DFT results

Q: What does HSE06 give for AgK5O2Po (P4/mmm)?
A: The bulk modulus is 22 GPa.

Task: estimate the r2SCAN result for NiFeRh2Zr8 (P42_12).
Answer: volume 19 Å³ per atom

Task: estimate the LDA result for C7H7Cl2CuN7 (P-1) (at 3 GPa).
Answer: calculated band gap 0.4 eV

Task: estimate the SevenNet-l3i5 (machine-learned potential) result for MgCa2AsN (P4/mmm).
Answer: elastic constant C44 45.63 GPa, Poisson's ratio (Hill average) 0.210, longitudinal speed of sound in a polycrystal 5.889 km/s, transverse speed of sound in a polycrystal 3.568 km/s and elastic Debye temperature 437.2 K

Q: What does r2SCAN+rVV10 give for Ag5Mn2Sb (I4/mmm) (on the lattice of Pd5Mn2Sb)?
A: The calculated band gap is 0.0 eV.

Q: What does HSE06 give for Rb3TaTe4 (I-43m)?
A: The density is 4.441 g/cm³, the mean distance to the nearest neighbour is 3.000 Å, the lattice constant a is 8.916 Å and the mean distance from the Te site to its first shell of neighbours is 2.615 Å.

Task: estimate the PBEsol result for ordered Cd0.4Hg0.6S (R3m) (-1.2% uniaxial strain along [1-100]).
Answer: energy relative to the unstrained cell 0.544 meV/atom and uniaxial stress, positive in tension -0.538 GPa

Task: estimate the PBEsol result for Al3Cu2IrZr3 (P-62m) (at 12 GPa).
Answer: density of states within about 0.2 eV of the Fermi level 0.780 states/eV per atom

Task: estimate the PBEsol result for GaPd3 (P6_3/mmc).
Answer: formation energy -0.5 eV per atom

Task: estimate the LDA result for BaIrRh2In4 (R-3m) (+4.5% biaxial strain in the (11-20) plane).
Answer: density of states within about 0.2 eV of the Fermi level 0.578 states/eV per atom

Task: estimate the rVV10 result for TaPt3Se8 (C2/m) (+1.6% uniaxial strain along [001]).
Answer: density of states within about 0.4 eV of the Fermi level 0.354 states/eV per atom, energy relative to the unstrained cell 1.563 meV/atom and uniaxial stress, positive in tension 1.296 GPa

Task: estimate the PBEsol result for Co7Pd (P-6m2) (-0.5% biaxial strain in the (10-10) plane).
Answer: volume 11 Å³ per atom

Q: What does MN15-L give for Ca3IrO6 (Fm-3m)?
A: The largest spin moment on one atom is 1.834 μB.

Task: estimate the SevenNet-l3i5+D3(BJ) (machine-learned potential) result for Be2Cd3Se4Te (Imm2).
Answer: formation energy -0.5 eV per atom

Q: What does PET-OMat-S (machine-learned potential) give for NiHfC2 (P4/nmm)?
A: The bulk modulus is 228 GPa.

Task: estimate the PBEsol result for AlGd3O (P-4m2) (at 6 GPa).
Answer: calculated band gap 0.0 eV

Q: What does PBEsol give for titanite-type CaGe2O5 (C2/c) (+5.4% shear strain between [100] and [010])?
A: The hole mass (harmonic mean over directions) is 2.716 m_e, the energy relative to the unstrained cell is 5.173 meV/atom and the shear stress is 2.772 GPa.

Task: estimate the PBEsol result for Au3Ca2As4 (P4mm).
Answer: formation energy -0.5 eV per atom

Task: estimate the r2SCAN result for Rb3TeO3F3 (R3).
Answer: calculated band gap 3.4 eV

Q: What does HSE06 give for AlGa4AgSe8 (P-42m)?
A: The mean electron effective mass is 0.18 electron masses.

Task: estimate the r2SCAN result for In3AgHf4 (I4/mmm) (+1% biaxial strain in the (100) plane).
Answer: density of states within about 0.2 eV of the Fermi level 0.692 states/eV per atom, energy relative to the unstrained cell 1.984 meV/atom and mean in-plane stress, positive in tension 1.535 GPa

Task: estimate the MACE-MPA-0 (machine-learned potential) result for Mn2Fe5Co (Imm2).
Answer: volume 11 Å³ per atom

Q: What does SevenNet-l3i5 (machine-learned potential) give for ordered Ge0.5Si0.5O2 (F-43m)?
A: The formation energy is -2.1 eV per atom.

Task: estimate the r2SCAN+rVV10 result for ordered SnSe0.5Te0.5 (P2_1/m) (on the lattice of Ge2SeTe).
Answer: density of states within about 0.2 eV of the Fermi level 0.188 states/eV per atom

Task: estimate the PBEsol result for Hg3Ni (Pm-3m).
Answer: density 15.08 g/cm³, mean distance to the nearest neighbour 2.952 Å, lattice constant a 4.174 Å and mean distance from the Hg site to its 12 nearest neighbours 2.952 Å

Q: What does PET-OMAD-S (machine-learned potential) give for MoYN2 (R-3m)?
A: The volume is 12 Å³ per atom.

Q: What does N12 give for Ga5In2PSb6 (R3m) (+3.6% uniaxial strain along [0001])?
A: The energy relative to the unstrained cell is 10.11 meV/atom and the uniaxial stress, positive in tension is 3.122 GPa.

Q: What does MS1 give for PdRuP (F-43m)?
A: The volume is 14 Å³ per atom.

Q: What does PBEsol give for CsPo (Pbam)?
A: The formation energy is -0.7 eV per atom.

Task: estimate the PBEsol result for Cu3Si2GeP6 (C2).
Answer: formation energy -0.1 eV per atom

Task: estimate the PET-OMAD-S+D3(BJ) (machine-learned potential) result for AgSbS16F6 (C2/c) (at 1.5 GPa) (remark: without LO-TO splitting).
Answer: highest zone-center phonon frequency 623 cm⁻¹

Task: estimate the HSE06 result for Ba2ScAuS6 (Fm-3m) (remark: doubtful: it includes the strain energy of another functional's geometry).
Answer: formation energy -1.1 eV per atom